{"formula": "hydroxylated monoclinic ZrO2(-111) surface (4.5 bridging OH/nm²)", "case": "surface Zr atom (bonded to 6 O, and to N of the adsorbate; 1.2 Å below the adsorbate-free surface's top heavy atom) beside the adsorbed product of the step O-Zr(C5H5)(NMe2)2* → O-Zr(C5H5)(NMeCH2)* + HNMe2 (earlier: ZrCp(NMe2)3 binds at O-H and loses NMe2 as HNMe2), θ = 0.75 nm⁻²", "xc": "r2SCAN ΔSCF on r2SCAN+rVV10 geometries", "remark": "its lab check passed, but had no case like this; its calibration, in a metal, may not carry over; the product may have lower forms; less sure, as electrons probably drifted into a level that the hole pulls down; less sure for a transition metal in a compound", "Zr 3d5/2 core ionization energy (relative to the vacuum level of the surface with no adsorbate, calibrated using one experimental peak) [eV]": 186.13}